Computed values

Compound	System	Theory	Remark	Result
unsupported (-111) nanosheet comprising 5 cationic layers of m-ZrO2 (P21/c)	44 Å² surface cell, 2 O swapped for NH on each of the top and bottom faces	r2SCAN+rVV10	the same calculation in HSE06 missed its lab check; sensitive to the arrangement of H; the k-mesh can miss a band edge	depth of the bulk valence band maximum below the average of the two surface vacuum levels 6.05 eV
unsupported (001) nanosheet comprising 8 cationic layers of m-HfO2 (P21/c)	H2O adsorbed on both faces, 2 per 26 Å² on each	HSE06 on r2SCAN+rVV10 geometries	not checked against measurements; sensitive to the arrangement of H; the k-mesh can miss a band edge	ionisation energy (mean of both faces) 7.04 eV; electron affinity averaged over both surfaces 1.32 eV; calculated band gap (counting any surface states) 5.72 eV
polar o-phase (Pca21) Hf0.5Zr0.5O2 (001) film with 12 layers of metal ions and vacuum on both sides	P along c, Hf and Zr ordered on alternate planes, 1×2 in-plane supercell, transfer of 1 O²⁻ per 53 Å² from the negative side to the positive side	one-shot HSE06 on r2SCAN+rVV10 orbitals and geometries	not checked against measurements; the k-mesh can miss a band edge	IP of the P+ surface 8.19 eV; IP on the negative side of the polarization 8.36 eV; electron affinity χ of the positively poled surface 3.16 eV; electron affinity E_vac − EC on the side with negative bound polarization charge 3.34 eV; calculated band gap (counting any surface states) 5.03 eV
a free-standing (11-20) film of 10 cation layers cut from wurtzite (P63mc) AlN	in-plane lattice relaxed, with areas as cut, bare	r2SCAN+rVV10	not checked against measurements; the k-mesh can miss a band edge	ionisation energy (mean of both faces) 6.09 eV; electron affinity averaged over both surfaces 2.39 eV; calculated band gap (counting any surface states) 3.70 eV